Rh_Cu in a-Cu50Zr50, average over sites by r2SCAN meta-GGA (remark: a learned potential made the glass) => magnetic moment of Rh 0.0 μB, distance from Rh to its nearest atom 2.56 Å